When monoclinic K₄Na₄AsPCl₂ in Pm is calculated with PET-OMat-S (machine-learned potential), the bulk modulus B is 8 GPa.